Cu2La3Zn7 (C2/m), Pd_Cu center, 1 of 6 replaced
functional: hybrid DFT (HSE06)
mean density of states in a window of roughly ±0.4 eV centred on E_F: 0.512 states/eV per atom

IrNi5Rh2 (I4/mmm), In_Ir center, 1 of 4 replaced
functional: DFT (PBEsol)
mean density of states in a window of roughly ±0.4 eV centred on E_F: 1.611 states/eV per atom
spin polarization near E_F: -19.16 %
maximum site-projected spin moment: 0.749 μ_B

MgRhY (P31m), Zr_Y center, 1 of 9 replaced
functional: DFT (r2SCAN)
mean density of states in a window of roughly ±0.4 eV centred on E_F: 0.558 states/eV per atom

WB (C2/c), Ir substituting for W, 1 in 14
functional: hybrid DFT (HSE06)
mean density of states in a window of roughly ±0.4 eV centred on E_F: 0.300 states/eV per atom

Pb3Sn (I-42d)
functional: DFT (r2SCAN)
mean density of states in a window of roughly ±0.4 eV centred on E_F: 0.520 states/eV per atom

Ta2NbIn2S6 (C2), P substituting for S, 1 in 18
functional: hybrid DFT (HSE06)
mean density of states in a window of roughly ±0.4 eV centred on E_F: 0.261 states/eV per atom

La5Ni2Sb (Fmmm), Si_Sb center, 1 of 4 replaced
functional: DFT (PBEsol)
mean density of states in a window of roughly ±0.4 eV centred on E_F: 1.189 states/eV per atom

Sc4Pt3Ge (Pmm2)
functional: DFT (r2SCAN)
mean density of states in a window of roughly ±0.4 eV centred on E_F: 0.644 states/eV per atom

L12 GeNi3, Co_Ge center, 1 of 8 replaced
functional: DFT (r2SCAN)
mean density of states in a window of roughly ±0.4 eV centred on E_F: 0.684 states/eV per atom
spin polarization near E_F: -41.02 %
net spin magnetic moment per cell: 6.946 μ_B
maximum site-projected spin moment: 2.291 μ_B

CSnTi3 (C2/m)
functional: optB88-vdW
mean density of states in a window of roughly ±0.4 eV centred on E_F: 0.998 states/eV per atom

AlCuGa2IrNi (I4mm)
functional: v2-sregTM
mean density of states in a window of roughly ±0.4 eV centred on E_F: 0.294 states/eV per atom

CNb2SSe (P3m1), N_C center, 1 of 7 replaced
functional: rVV10
mean density of states in a window of roughly ±0.4 eV centred on E_F: 0.304 states/eV per atom